First-principles data

[HISS] missing O atom with H added, near the boundary of amorphous SiO2 on amorphous InGaZnO4 (model 2), at a depth of 2.1 Å in amorphous InGaZnO4 from interface 2 (remark: one site in one model; a lower structure may be missing; the passivant doesn't stay bonded at the defect; its depth differs with its charge; not checked against measurements): E_reaction (passivation, H2 reservoir) at EF = E_midgap of amorphous InGaZnO4, negative for exothermic = -1.62 eV